monoclinic hafnium molybdate (space group C2/c, no. 15), -3% uniaxial strain along [100] by HSE06 (remark: without LO-TO splitting) → top zone-centre optical mode 1080 cm⁻¹
Al4P2AsSb (space group R3m) by r²SCAN (remark: without LO-TO splitting) → top zone-centre optical mode 439 cm⁻¹